Calculated properties

* Cd3ZnSSe3 (Pm): GGA-PBE minimum first-shell coordination distance d_min of Zn 2.378 Å, longest Zn bond length in the first coordination shell 2.547 Å
* Cd5ZnSSe5 (Cm): r²SCAN minimum first-shell coordination distance d_min of Zn 2.454 Å, longest Zn bond length in the first coordination shell 2.518 Å
* Tl2ZnTiS4 (C2/m): GGA-PBE minimum first-shell coordination distance d_min of Zn 2.450 Å, longest Zn bond length in the first coordination shell 2.450 Å
* MgZnSi2O6 (C2/c): r²SCAN minimum first-shell coordination distance d_min of Zn 1.936 Å, longest Zn bond length in the first coordination shell 2.038 Å
* MnZnSe2 (manganese zinc selenide) (C2/m): GGA-PBEsol minimum first-shell coordination distance d_min of Zn 2.646 Å, longest Zn bond length in the first coordination shell 2.648 Å
* ZnNSe3 (C2/m): PBE+D3(BJ) minimum first-shell coordination distance d_min of Zn 2.624 Å, longest Zn bond length in the first coordination shell 2.636 Å
* Pb6CdZnSe8 (P2/m): GGA-PBE minimum first-shell coordination distance d_min of Zn 2.521 Å, longest Zn bond length in the first coordination shell 2.521 Å
* zinc metasilicate (Cm): GGA-PBEsol minimum first-shell coordination distance d_min of Zn 1.825 Å, longest Zn bond length in the first coordination shell 2.146 Å